{"compound": "Si vacancy with 3 N in place of 3 C beside it near the interface of nitrided SiO2 on the polar faces of 4H-SiC", "system": "3.2 Å into 4H-SiC from interface 1, Si face (0001) of 4H-SiC against nitrided SiO2", "method": "HISS", "remark": "one site in one model; the defect moves or rebonds away from this site; its rebonding leaves an atom further out short of a bond; not checked against measurements", "passivation reaction energy (negative if exothermic) exchanging atoms with N2 molecules and graphite (Fermi level at mid-gap of 4H-SiC) [eV]": -9.61}